Q: What does r²SCAN+rVV10 give for the reaction O-H* + SiPh(OMe)3 → O-Si(OMe)3* + C6H6 (first ligand exchange) on α-cristobalite SiO2(101) with 4.9 single silanols per nm² (1.63 nm² cell)?
A: The zero-point vibrational energy (ZPVE) correction to the barrier height, measured from the adsorbed state is -0.14 eV, the ZPE contribution to the saddle-point energy relative to the separated reactants is -0.13 eV, the zero-point energy correction to the adsorption energy before reaction is 0.01 eV and the ZPE(separated products) − ZPE(separated reactants) is 0.03 eV.

Q: What does r²SCAN+rVV10 give for the etch step (*Si)(*SiH)2Si(OH) + H2O(g) + H2O(g) → (*SiH)2Si(OH)2 + *SiH + H2O(g) (H2O breaking the Si-Si back bond, with a second H2O as the proton's relay) on Si(110) surface with each topmost Si atom bonded to one H atom (A_cell = 1.25 nm²)?
A: The ZPE correction to Ea (adsorbed state → TS) is -0.06 eV, the vibrational zero-point correction to the saddle-point energy relative to the infinitely separated reactants is 0.13 eV, the ΔE_ZPE (coadsorption of both molecules, before reaction) is 0.18 eV and the ΔE_ZPE (separated reactants → separated products) is -0.01 eV.